HfMn6Co6 (space group Immm) | r2SCAN+SOC | Hf orbital moment for magnetization along the b axis: -0.058 μ_B | Hf orbital moment for magnetization along the c axis: -0.068 μ_B
Co3B (space group I-4) | r2SCAN+SOC | B orbital moment for magnetization along the c axis: -0.003 μ_B | boron orbital moment m_orb for S ∥ a: -0.002 μ_B
Fe2RhCu (space group P4/mmm) | r2SCAN+SOC | Fe orbital moment for magnetization along the c axis: 0.061 μ_B | Rh orbital moment for magnetization along the c axis: 0.057 μ_B | Cu orbital moment for magnetization along the c axis: 0.008 μ_B | iron orbital moment m_orb for S ∥ a: 0.054 μ_B | rhodium orbital moment m_orb for S ∥ a: 0.051 μ_B
MAX-phase V2GaN | r2SCAN+SOC | vanadium orbital moment m_orb for S ∥ a: -0.013 μ_B
K3Fe(PO4)2 (space group P-3m1) | r2SCAN+SOC | iron orbital moment m_orb for S ∥ a: 0.014 μ_B | orbital moment of Fe with magnetisation in the [−0.32 −0.65 1] direction: 0.015 μ_B
La2Fe2Ni15 (space group R-3m) | r2SCAN+SOC | La orbital moment for magnetization along the c axis: -0.012 μ_B | Fe orbital moment for magnetization along the c axis: 0.049 μ_B | lanthanum orbital moment m_orb for S ∥ a: -0.011 μ_B | iron orbital moment m_orb for S ∥ a: 0.054 μ_B
Ti4VIr3 (space group Pmmm) | r2SCAN+SOC | V orbital moment for magnetization along the c axis: 0.002 μ_B | V orbital moment for magnetization along the b axis: 0.005 μ_B
Ta2CoP (space group P2_1/m) | r2SCAN+SOC | orbital moment of Co with magnetisation in the [1 0 0.57] direction: 0.041 μ_B
V3Co4Zn (space group P4/mmm) | r2SCAN+SOC | Co orbital moment for magnetization along the c axis: 0.037 μ_B
Cr2CoRu (space group Immm) | r2SCAN+SOC | Cr orbital moment for magnetization along the c axis: -0.016 μ_B | Ru orbital moment for magnetization along the c axis: 0.050 μ_B | Cr orbital moment for magnetization along the b axis: -0.005 μ_B | Co orbital moment for magnetization along the b axis: 0.064 μ_B | Ru orbital moment for magnetization along the b axis: 0.049 μ_B
SrCoNi (space group Imma) | r2SCAN+SOC | Sr orbital moment for magnetization along the c axis: -0.001 μ_B | strontium orbital moment m_orb for S ∥ a: -0.002 μ_B | nickel orbital moment m_orb for S ∥ a: 0.039 μ_B | cobalt orbital moment m_orb for S ∥ a: 0.095 μ_B
YMnPd6 (space group P4/mmm) | r2SCAN+SOC | Mn orbital moment for magnetization along the c axis: 0.013 μ_B | manganese orbital moment m_orb for S ∥ a: 0.014 μ_B
CoIrAl2 (space group Fm-3m) | r2SCAN+SOC | Co orbital moment for magnetization along the c axis: -0.002 μ_B | Ir orbital moment for magnetization along the c axis: 0.005 μ_B | cobalt orbital moment m_orb for S ∥ a: 0.035 μ_B | iridium orbital moment m_orb for S ∥ a: 0.010 μ_B
Fe4Pd5Pt4 (space group I4/m) | r2SCAN+SOC | Fe orbital moment for magnetization along the c axis: 0.067 μ_B | Pt orbital moment for magnetization along the c axis: 0.103 μ_B | iron orbital moment m_orb for S ∥ a: 0.072 μ_B | platinum orbital moment m_orb for S ∥ a: 0.107 μ_B
MnCoRhGa (space group F-43m) | r2SCAN+SOC | orbital magnetic moment of manganese with spins along [1 −1 1]: 0.020 μ_B | orbital magnetic moment of cobalt with spins along [1 −1 1]: 0.038 μ_B | orbital magnetic moment of manganese with spins along [110]: 0.021 μ_B | orbital magnetic moment of cobalt with spins along [110]: 0.039 μ_B
WCo2 (space group P6_3/mmc) | r2SCAN+SOC | W orbital moment for magnetization along the c axis: -0.020 μ_B
Y2MnNi2 (space group Immm) | r2SCAN+SOC | orbital moment of Y with magnetisation in the [0 −0.15 1] direction: -0.005 μ_B | orbital moment of Mn with magnetisation in the [0 −0.15 1] direction: 0.013 μ_B | orbital moment of Ni with magnetisation in the [0 −0.15 1] direction: 0.026 μ_B | orbital moment of Y with magnetisation in the [0 1 0.07] direction: -0.001 μ_B | orbital moment of Mn with magnetisation in the [0 1 0.07] direction: 0.011 μ_B | orbital moment of Ni with magnetisation in the [0 1 0.07] direction: 0.023 μ_B
Cs3CrF6 (space group C2/m) | r2SCAN+SOC | orbital moment of Cr with magnetisation in the [1 −0.02 0.28] direction: -0.025 μ_B | orbital moment of Cr with magnetisation in the [0.01 1 0] direction: -0.025 μ_B
FePd2Au2 (space group I4/mmm) | r2SCAN+SOC | Fe orbital moment for magnetization along the c axis: 0.061 μ_B | Pd orbital moment for magnetization along the c axis: 0.029 μ_B | iron orbital moment m_orb for S ∥ a: 0.046 μ_B | palladium orbital moment m_orb for S ∥ a: 0.030 μ_B
MgFeRh4Ga2 (space group P4/mmm) | r2SCAN+SOC | Fe orbital moment for magnetization along the c axis: 0.057 μ_B | Rh orbital moment for magnetization along the c axis: 0.015 μ_B | iron orbital moment m_orb for S ∥ a: 0.057 μ_B | rhodium orbital moment m_orb for S ∥ a: 0.014 μ_B
MgMnIr4Ga2 (space group P4/mmm) | r2SCAN+SOC | iridium orbital moment m_orb for S ∥ a: 0.003 μ_B
Ti2Mn3Si (space group P6_3/mmc) | r2SCAN+SOC | Mn orbital moment for magnetization along the c axis: 0.009 μ_B | Ti orbital moment for magnetization along the b axis: -0.011 μ_B | Mn orbital moment for magnetization along the b axis: 0.009 μ_B
ZrCo2Ga3 (space group P6/mmm) | r2SCAN+SOC | Zr orbital moment for magnetization along the c axis: -0.001 μ_B | Co orbital moment for magnetization along the c axis: 0.042 μ_B | Zr orbital moment for magnetization along the b axis: 0.007 μ_B
Sc2CrGa3 (space group P6_3/mmc) | r2SCAN+SOC | Cr orbital moment for magnetization along the c axis: -0.018 μ_B | chromium orbital moment m_orb for S ∥ a: -0.015 μ_B
SrEuGe2N4 (space group I-4) | r2SCAN+SOC | Sr orbital moment for magnetization along the c axis: -0.001 μ_B | Eu orbital moment for magnetization along the c axis: -0.020 μ_B | strontium orbital moment m_orb for S ∥ a: -0.002 μ_B | europium orbital moment m_orb for S ∥ a: -0.025 μ_B
MnSbTe4 (space group C2/m) | r2SCAN+SOC | orbital moment of Sb with magnetisation in the [0.56 0 1] direction: -0.004 μ_B | Sb orbital moment for magnetization along the b axis: -0.002 μ_B
Fe6IrGe (space group P4/mmm) | r2SCAN+SOC | Ir orbital moment for magnetization along the c axis: 0.111 μ_B | iridium orbital moment m_orb for S ∥ a: 0.117 μ_B
Hf2FeRu (space group P4/mmm) | r2SCAN+SOC | Fe orbital moment for magnetization along the c axis: 0.010 μ_B
FeAuO3 (space group C2/m) | r2SCAN+SOC | Fe orbital moment for magnetization along the b axis: 0.031 μ_B | orbital moment of Fe with magnetisation in the [0.20 0 1] direction: 0.022 μ_B
VMnB3 (space group Cmcm) | r2SCAN+SOC | Mn orbital moment for magnetization along the c axis: 0.014 μ_B | manganese orbital moment m_orb for S ∥ a: 0.016 μ_B
Eu2(CN2)F2 (space group P-3m1) | r2SCAN+SOC | Eu orbital moment for magnetization along the c axis: -0.026 μ_B | europium orbital moment m_orb for S ∥ a: -0.028 μ_B
La12Co6Ga (space group Im-3) | r2SCAN+SOC | La orbital moment for magnetization along the c axis: -0.005 μ_B